Simulation summary

Cu4Zn2SiGeS8 [C2] | r2SCAN | electron effective mass: 0.26 electron masses
CsHBr2 [I4/mcm, No. 140] | PBEsol | electron effective mass: 0.35 electron masses
K2PbAs2 [Ibam, No. 72] | PBEsol (remark: doubtful) | electron effective mass: 1.12 electron masses
Cs4K2SbP [P-6m2, No. 187], +2% axial strain along [0001] at fixed cross-section | r2SCAN | electron effective mass: 0.20 electron masses
LiLa2AuO2S2 [P-4m2, No. 115] | r2SCAN | electron effective mass: 0.38 electron masses
InAl5As3P3 [P3m1, No. 156], uniaxially strained by -2.25% along [11-20] | GLLB-SC | electron effective mass: 0.34 electron masses
C6H2B2Cl2Se4 [P-1, No. 2], (001) in-plane biaxial strain of -3%, no out-of-plane cell relaxation | rVV10 | electron effective mass: 1.08 electron masses
MgCdS2 [P3m1, No. 156], (10-10)-plane biaxial strain: -1% | HSE06 | electron effective mass: 0.22 electron masses
NaAg2AlF6 [Fm-3m, No. 225], 3 GPa | LDA | electron effective mass: 0.43 electron masses
potassium lead tribromide [Pnma, No. 62] | PBEsol | electron effective mass: 0.61 electron masses
Mg4Zn4S7Se [P3m1, No. 156] | r2SCAN | electron effective mass: 0.22 electron masses
C4H12Br6O4Ta2 [P-1, No. 2], 1.5 GPa | HSE12+SOC | electron effective mass: 5.05 electron masses
C8H8BrNSe2 [P21, No. 4], 2 GPa | r2SCAN | electron effective mass: 1.88 electron masses
C8H8OSe2 [P-1, No. 2], 0.5 GPa | rVV10 (remark: doubtful: the cell isn't fully relaxed) | electron effective mass: 3.49 electron masses
CaInAlSe4 [I-4, No. 82], (100)-plane biaxial strain: +2% | PBEsol | electron effective mass: 0.26 electron masses
Cu2ZnCdGa2S6 [P1, No. 1] | r2SCAN+D3(BJ) | electron effective mass: 0.17 electron masses
Pb2Sn2S3Te [Cm, No. 8] | OFR2 (remark: doubtful: the gap is so narrow that the bands may be inverted) | electron effective mass: 0.34 electron masses
Ga2ScB2N5 [R3m, No. 160] | r2SCAN | electron effective mass: 3.27 electron masses
hexagonal SrNiO3 [P63/mmc], +0.8% biaxial strain in the (11-20) plane | r2SCAN+SOC (remark: doubtful) | electron effective mass: 1.40 electron masses
Zn3InBiSe6 [R3, No. 146] | r2SCAN | electron effective mass: 0.23 electron masses
K2NiF4-type Ca2GeO4 [I4/mmm] | SCAN | electron effective mass: 0.43 electron masses
α-AgGaO2 [R-3m], +0.75% biaxial strain in the (0001) plane | HSE06 | electron effective mass: 0.35 electron masses
C14H8S2 [P21/c], at 2 GPa | r2SCAN+D3(BJ) | electron effective mass: 1.64 electron masses
K5AgO2Se [P4/mmm, No. 123], uniaxially strained by -1% along [001] | HISS (remark: doubtful) | electron effective mass: 1.12 electron masses